- GaTi3N in Cmcm, No. 63: linear response in r²SCAN EPC constant λ (r2SCAN, SOC-corrected where applicable) 0.37
- orthorhombic dinickel silicide: linear response in r²SCAN EPC constant λ (r2SCAN, SOC-corrected where applicable) 0.32
- La2Ga2Se in R-3m: linear response in r²SCAN EPC constant λ (r2SCAN, SOC-corrected where applicable) 0.31
- Zn7Mo in Fm-3m, No. 225: linear response in r²SCAN EPC constant λ (r2SCAN, SOC-corrected where applicable) 0.28
- Ag7Cu2 in I4/mmm, No. 139: linear response in r²SCAN EPC constant λ (r2SCAN, SOC-corrected where applicable) 0.17
- L12 Pd3La in Pm-3m, No. 221: linear response in r²SCAN EPC constant λ (r2SCAN, SOC-corrected where applicable) 0.13
- Ga3RhCa3 in C2/m, No. 12: linear response in r²SCAN EPC constant λ (r2SCAN, SOC-corrected where applicable) 0.47
- AgSmAs2 in Pnma, No. 62: linear response in r²SCAN EPC constant λ (r2SCAN, SOC-corrected where applicable) 0.22
- ZnPd2 in Pnma, No. 62: linear response in r²SCAN EPC constant λ (r2SCAN, SOC-corrected where applicable) 0.12
- Nb2CuCS2 in P3m1, No. 156: linear response in r²SCAN EPC constant λ (r2SCAN, SOC-corrected where applicable) 0.63
- Cu6La2Ca in P6/mmm, No. 191: linear response in r²SCAN EPC constant λ (r2SCAN, SOC-corrected where applicable) 0.47
- Ni2BaP2 in I4/mmm, No. 139: linear response in r²SCAN EPC constant λ (r2SCAN, SOC-corrected where applicable) 0.65
- Ti4NbGe3 in P-31m, spin-orbit: if heavy: linear response in r²SCAN EPC constant λ (r2SCAN, SOC-corrected where applicable) 0.40
- La5RhGa2 in Pbam: linear response in r²SCAN EPC constant λ (r2SCAN, SOC-corrected where applicable) 1.38
- Pd3Zn4 in Immm: linear response in r²SCAN EPC constant λ (r2SCAN, SOC-corrected where applicable) 0.25
- Nd3Mg4In4 in Immm: linear response in r²SCAN EPC constant λ (r2SCAN, SOC-corrected where applicable) 0.21
- Ba3Nb2O7 in I4/mmm: linear response in r²SCAN EPC constant λ (r2SCAN, SOC-corrected where applicable) 0.20
- PdSr in Pm-3m, No. 221, spin-orbit: if heavy: linear response in r²SCAN EPC constant λ (r2SCAN, SOC-corrected where applicable) 0.13
- Pd5La in P6/mmm, No. 191: linear response in r²SCAN EPC constant λ (r2SCAN, SOC-corrected where applicable) 0.70
- Mg4Al3 in P6/mmm: linear response in r²SCAN EPC constant λ (r2SCAN, SOC-corrected where applicable) 0.52
- CuYSi2 in C2/m, No. 12, spin-orbit: if heavy: linear response in r²SCAN EPC constant λ (r2SCAN, SOC-corrected where applicable) 0.22
- Zn3Mo in Pm-3m, No. 221: linear response in r²SCAN EPC constant λ (r2SCAN, SOC-corrected where applicable) 0.11
- Ga2Sc5O2 in Imma, No. 74: linear response in r²SCAN EPC constant λ (r2SCAN, SOC-corrected where applicable) 0.38
- Cu2Y2Si3 in Cmcm, No. 63, spin-orbit: if heavy: linear response in r²SCAN EPC constant λ (r2SCAN, SOC-corrected where applicable) 0.31